First-principles data

[PBEsol] AgSbF₆ (silver hexafluoroantimonate(V)) [Fm-3m]: Poisson's ratio νH in the Hill approximation = 0.401
[r2SCAN] LaLi₅ intermetallic [F-43m]: Poisson's ratio νH in the Hill approximation = 0.281, polycrystalline longitudinal sound velocity = 3.759 km/s, speed of sound (shear waves, polycrystal) = 2.075 km/s, θD from the mean sound velocity = 239.8 K
[PBEsol] gadolinium indium oxide (Gd₃In₅O₁₂) [Ia-3d]: Poisson's ratio νH in the Hill approximation = 0.327, polycrystalline longitudinal sound velocity = 5.298 km/s, speed of sound (shear waves, polycrystal) = 2.685 km/s, θD from the mean sound velocity = 373.0 K
[GAM] cubic calcium metasilicate perovskite: Poisson's ratio νH in the Hill approximation = 0.231, polycrystalline longitudinal sound velocity = 9.740 km/s, speed of sound (shear waves, polycrystal) = 5.764 km/s, θD from the mean sound velocity = 900.7 K [measured: CaSiO3 (wollastonite, P-1): longitudinal speed of sound 7.48 km/s, transverse speed of sound 4.26 km/s, Debye temperature 594 K (from elastic constants)]